First-principles data

ZnCaO2 (Pna21) by r²SCAN (remark: signs depend on the cell's orientation) => SHG coefficient d33 -3.99 pm/V, SHG coefficient d31 -0.63 pm/V, SHG coefficient d32 -0.32 pm/V